Computed values

B3LYP-D4/C-PCM with no outer waters gives aqueous [Y(C5H7O2)(H2O)6]²⁺ (dodecahedral, singlet, ligand bound by 2 carbonyl O; ligand, in any protonation state: acetylacetonate) a shortest bond length from Y to the ligand's carbonyl O of 2.262 Å, a longest bond length from Y to the ligand's carbonyl O of 2.291 Å, a shortest bond distance between yttrium and an aqua ligand of 2.413 angstrom and a d$_{max}$(Y–OH2) of 2.451 angstrom.